First-principles data

TaScGe (P4/nmm) was studied in r2SCAN, where its magnetization M equals 0.19 Bohr magnetons per atom.
Within HSE06+D3, Ag2GeSeS2 (Cmc21) is found to have a magnetization M of 0.00 Bohr magnetons per atom.
Within r2SCAN+rVV10, RhTa5 (C2/m) is found to have a magnetization M of 0.00 Bohr magnetons per atom.
SnAl2O5 (Cmcm) was studied in r2SCANh, where its magnetization M equals 0.00 Bohr magnetons per atom.
kochkarite (Bi4PbTe7) (P-3m1) was studied in HSE06+D3, where its magnetization M equals 0.00 Bohr magnetons per atom.
Sr2MgMoO6 (I4/m) was studied in r2SCAN+U, where its magnetization M equals 0.00 Bohr magnetons per atom.
rocksalt PbSe (Fm-3m) was studied in r2SCAN, where its magnetization M equals 0.00 Bohr magnetons per atom.
Bi2Ge2O7 (C2/m) was studied in HSE06, where its magnetization M equals 0.00 Bohr magnetons per atom.
Within PBEsol, HfTi2 (P6/mmm) is found to have a magnetization M of 0.00 Bohr magnetons per atom.
Within r2SCAN, Zr2Hf2O (Cmce) is found to have a magnetization M of 0.00 Bohr magnetons per atom.
Within r2SCAN+rVV10, Cs2Sb4S7 (C2/c) is found to have a magnetization M of 0.00 Bohr magnetons per atom.
O3-ScNaO2 (R-3m) was studied in r2SCAN, where its magnetization M equals 0.00 Bohr magnetons per atom.
Within r2SCAN, YZr (Pbcm) is found to have a magnetization M of 0.10 Bohr magnetons per atom.
Within r2SCAN+rVV10, Zn2TeS (R3m) is found to have a magnetization M of 0.00 Bohr magnetons per atom.
Zn2La4O (Fd-3m) was studied in r2SCAN, where its magnetization M equals 0.00 Bohr magnetons per atom.
Pd3YS4 (Pm-3n) was studied in r2SCAN, where its magnetization M equals 0.00 Bohr magnetons per atom.